Simulation summary

GGA-PBEsol predicts that the band of the symmetric Si-B stretch of BH2 bonded to two Si (mixed with the motion of the slab's own bonds; one mode per cell) at the reacting site after the step B2H6(g) → BH3* + BH3(g) (at the two atoms of one dimer (bare Si and bare Si)) on (2×1) Si(001) with H termination everywhere else (2.4 nm² per periodic cell) (remark: the product may have lower forms) has an average length of the stretching bonds of 2.059 Å.

r²SCAN+rVV10 predicts that the band of the Si-O stretch of OH bonded to Si (mixed with the motion of the slab's own bonds; the higher in wavenumber of 2 such; one mode per cell) at the reacting site after the step O-SiH3* + H2O → O-SiH2(OH)* + H2 (earlier: SiH3(NiPr2) binds at O-H and loses NiPr2 as HNiPr2) on α-cristobalite SiO2(101) slab bearing 4.9 single silanols (≡Si-OH) per square nanometer of surface (1.6 nm² per periodic cell) (remark: the product may have lower forms) has an average length of the stretching bonds of 1.616 Å, a longitudinal interatomic force constant (Cartesian IFC) of the bond of 28.1 eV/Å² and a participation of the named motion in the band of 70 %.